Computed values

r2SCAN+rVV10 run on orthorhombic Ba2YInTe5 in No. 36 finished: bulk modulus = 33 GPa
r2SCAN run on tetragonal Ti2ReB2 in No. 127 finished: bulk modulus = 263 GPa
r2SCAN+U run on rhombohedral Mg4NiO5 in No. 166 finished: bulk modulus = 175 GPa
r2SCAN run on tetragonal EuTa2O6 in No. 123 finished: bulk modulus = 219 GPa
r2SCAN run on orthorhombic W4Co3B2 in No. 65 finished: bulk modulus = 288 GPa
r2SCAN run on cubic CoCuBe4 in No. 216 finished: bulk modulus = 148 GPa
r2SCAN+rVV10 run on tetragonal NaAuF4 in No. 140 finished: bulk modulus = 45 GPa
r2SCAN run on tetragonal GdScSb in No. 129 finished: bulk modulus = 70 GPa
r2SCAN+U run on monoclinic FeNbO4 in No. 13 finished: bulk modulus = 201 GPa
r2SCAN+rVV10 run on triclinic W4Si8N16Se3 in No. 1 finished: bulk modulus = 77 GPa
r2SCAN run on LiPaO3 in Pnma finished: bulk modulus = 130 GPa
r2SCAN run on hexagonal Ni2TlBi2Sb in No. 194, spin-unpolarized finished: bulk modulus = 56 GPa
r2SCAN+rVV10 run on cubic Mg2C in No. 225 finished: bulk modulus = 100 GPa; vs measured: bulk modulus 87 GPa (cubic)
r2SCAN run on hexagonal TbRhBi in No. 189 finished: bulk modulus = 106 GPa
r2SCAN run on Sc4Ag2ZnSn2 in P-3m1 finished: bulk modulus = 58 GPa
r2SCAN run on KSi2As2 in C2/m finished: bulk modulus = 43 GPa
r2SCAN run on La3HfAs5 in P63/mcm, no spin finished: bulk modulus = 74 GPa
r2SCAN run on triclinic Li2Mg5Ni3O10 in No. 2 finished: bulk modulus = 160 GPa
r2SCAN run on tetragonal SrOs2As2 in No. 139, spin-unpolarized finished: bulk modulus = 90 GPa
r2SCAN run on EuRh2Cd2 in I4/mmm finished: bulk modulus = 89 GPa
r2SCAN+rVV10 run on triclinic CsAlGe3O8 in No. 2 finished: bulk modulus = 99 GPa
r2SCAN run on orthorhombic MoZnB in No. 63 finished: bulk modulus = 188 GPa
PBE run on Ti3NbSb2 in Immm finished: bulk modulus = 117 GPa
PBE run on cubic BeP2N4 in No. 227 finished: bulk modulus = 265 GPa